Within r²SCAN, Ta substituting for Hf in Mg2Hf2Pt3 (space group R-3m) (1 in 8) is found to have an electronic DOS in a window of about ±0.4 eV centered on the Fermi energy of 0.443 states/eV per atom.
Within HSE06, rhombohedral Ti3CrCN3 (space group R3m) is found to have an electronic DOS in a window of about ±0.4 eV centered on the Fermi energy of 0.218 states/eV per atom, a spin polarisation of the electronic states near the Fermi level of -30.74 % and a largest atomic spin magnetic moment of 2.436 μ_B.
Within TM, tetragonal Sc-Fe-Pd compound Sc2FePd (space group P4/mmm) is found to have an electronic DOS in a window of about ±0.4 eV centered on the Fermi energy of 0.423 states/eV per atom.
V_Ag^0 (14-fold site) in tetragonal La-Ag-Al compound LaAg6Al2 (space group P4/mmm) (supercell of 36 atoms) was studied in optB88-vdW, where its electronic DOS in a window of about ±0.4 eV centered on the Fermi energy equals 0.458 states/eV per atom.
Within GAM, Na_Au in beta-Ti3Au (space group Pm-3n) (on 1 of 8 sublattice sites) is found to have an electronic DOS in a window of about ±0.4 eV centered on the Fermi energy of 1.277 states/eV per atom.
Within AM05, La_Y in trigonal Mg-Y-Pd-Ga compound Mg3Y3PdGa2 (space group P31m) (on 1 of 9 sublattice sites) is found to have an electronic DOS in a window of about ±0.4 eV centered on the Fermi energy of 0.740 states/eV per atom.
Within HSE12s, D019 MoCo3 (space group P63/mmc) is found to have an electronic DOS in a window of about ±0.4 eV centered on the Fermi energy of 0.489 states/eV per atom, a spin polarisation of the electronic states near the Fermi level of -7.23 % and a largest atomic spin magnetic moment of 2.103 μ_B.
Within PBEsol, cubic Nb-Ni-Sn compound NbNiSn (space group F-43m) is found to have an electronic DOS in a window of about ±0.4 eV centered on the Fermi energy of 1.183 states/eV per atom.
Zr2Rh2Ag (space group P4/mbm) was studied in HSE06, where its electronic DOS in a window of about ±0.4 eV centered on the Fermi energy equals 0.505 states/eV per atom.
tetragonal Sr-Ca-Mg compound SrCa6Mg2 (space group P4/mmm) was studied in PBEsol, where its electronic DOS in a window of about ±0.4 eV centered on the Fermi energy equals 1.125 states/eV per atom.
Au4In7Bi (space group P-43m) was studied in PBEsol+SOC, where its electronic DOS in a window of about ±0.4 eV centered on the Fermi energy equals 0.350 states/eV per atom.
Within PBEsol, Ta_Cr in C15 NbCr2 (space group Fd-3m) (on 1 of 16 sublattice sites) is found to have an electronic DOS in a window of about ±0.4 eV centered on the Fermi energy of 1.057 states/eV per atom.
Within BEEF-vdW, Al_Ga in tetragonal Ti-Ir-Ga compound Ti5IrGa2 (space group I4/mmm) (25% Al doping) is found to have an electronic DOS in a window of about ±0.4 eV centered on the Fermi energy of 0.877 states/eV per atom.
Within r²SCAN, Mo_Os^0 in cubic Li-Mo-Os-Al compound LiMoOsAl (space group F-43m) (supercell of 32 atoms) is found to have an electronic DOS in a window of about ±0.4 eV centered on the Fermi energy of 0.352 states/eV per atom.
Within PBEsol, Si_Cu (next to 4 Al and 4 Cu) in beta1-Cu3Al (on 1 of 24 sublattice sites) is found to have an electronic DOS in a window of about ±0.4 eV centered on the Fermi energy of 0.261 states/eV per atom.
rhombohedral Hf3TaSb4 (hafnium tantalum antimonide) (space group R3) was studied in r²SCAN+SOC, where its electronic DOS in a window of about ±0.4 eV centered on the Fermi energy equals 0.361 states/eV per atom.